Calculated properties

orthorhombic Pb₃SSeTe [Imm2] / DFT-r2SCAN / ΔE_f: -0.6 eV/atom
CdSn3Se4 [R-3m], R3m order with 25% unlike pairs / DFT-PBEsol / ΔE_f: -0.4 eV/atom
LaIrSbO6 [P312] / DFT-r2SCAN / ΔE_f: -2.0 eV/atom
orthorhombic IrZrSi [Pnma] / rev-vdW-DF2 (remark: doubtful: it includes the strain energy of another functional's geometry) / ΔE_f: -1.1 eV/atom
orthorhombic Pt₃CuIr₄ [Fmm2] / PET-OMat-S (machine-learned potential) / ΔE_f: 0.1 eV/atom
monoclinic SbAsTe₃ [C2/m] / optB86b-vdW / ΔE_f: -0.1 eV/atom
monoclinic Pb₆STe₅ [C2/m] / MACE-MPA-0 (machine-learned potential) / ΔE_f: -0.4 eV/atom
cubic Cu₅La [F4̄3m] / OFR2 / ΔE_f: -0.1 eV/atom [experimental value: Cu5La (P6/mmm): formation enthalpy -75.7 kJ/mol (298 K)]
orthorhombic CuNiCoTi [Pmmm] / RPA@r2SCAN (remark: doubtful: it includes the strain energy of another functional's geometry) / ΔE_f: -0.2 eV/atom
trigonal In₅AlSb₆ [P31m] / DFT-PBEsol / ΔE_f: -0.1 eV/atom
Hf4GaGeC2 [P-6m2] / OFR2 / ΔE_f: -0.9 eV/atom
orthorhombic WRuO₅ [Amm2] / DFT-r2SCAN / ΔE_f: -1.7 eV/atom
tetragonal PbLa₃N₂ [I4/mmm] / PET-OMat-S (machine-learned potential) / ΔE_f: -1.1 eV/atom
monoclinic Ga₃Ni₂Y₂ [C2/m] / PET-OMat-S (machine-learned potential) / ΔE_f: -0.6 eV/atom
rhombohedral Ga₂In₂SeTe₃ [R3m] / DFT-r2SCAN / ΔE_f: -0.3 eV/atom
cubic IrZr₃ [Pm3̄n] / DFT-PBEsol / ΔE_f: -0.5 eV/atom
cubic PtCoNb₆ [Pm3̄] / DFT-PBEsol / ΔE_f: -0.2 eV/atom
tetragonal Co₂N (dicobalt nitride) [P4₂/mnm] / RPA@r2SCAN / ΔE_f: 0.2 eV/atom
NaGaP [C2/m] / DFT-r2SCAN / ΔE_f: -0.5 eV/atom
monoclinic Sn₄Au₂Co [C2/m] / MACE-MPA-0 (machine-learned potential) / ΔE_f: -0.1 eV/atom
monoclinic In₂Sc₅N₇ [C2/m], ordered, space group C2/m, 38% unlike pairs / WC (remark: doubtful: it includes the strain energy of another functional's geometry) / ΔE_f: -1.4 eV/atom
hexagonal WCdN₂ [P6₃/mmc] / MACE-MPA-0 (machine-learned potential) (remark: doubtful: it relaxed to a cell whose proportions differ from the given one's by over 8%) / ΔE_f: 0.0 eV/atom
monoclinic In₈N₂AsP₃Sb₂ [C2] / SevenNet-0 (machine-learned potential) / ΔE_f: 0.0 eV/atom
tetragonal Co₂LaB₂ [I4/mmm] / DFT-r2SCAN / ΔE_f: -0.5 eV/atom
monoclinic V₃WO₈ [P2/m] / DFT-PBEsol / ΔE_f: -2.4 eV/atom
hexagonal Ir₆UGe₆ [P6/mmm] / DFT-r2SCAN (remark: not the ground state) / ΔE_f: -0.3 eV/atom
Mg3Pt3Ga2 [Immm] / DFT-r2SCAN / ΔE_f: -0.7 eV/atom
monoclinic In₂Al₃As₂Sb₃ [Cm] / r2SCAN+D3(BJ) (remark: doubtful: it includes the strain energy of another functional's geometry) / ΔE_f: -0.3 eV/atom
AlB4NP4 [R3m] / DFT-r2SCAN / ΔE_f: -0.2 eV/atom
tetragonal Ga₃Co₄Cr [P4/mmm] / DFT-PBEsol / ΔE_f: -0.2 eV/atom
tetragonal CoFeSc₂ [P4/mmm] / DFT (LDA) (remark: doubtful: it includes the strain energy of another functional's geometry) / ΔE_f: -0.3 eV/atom
orthorhombic Al₂ZnPd₅ [Cmmm] / DFT-r2SCAN / ΔE_f: -0.7 eV/atom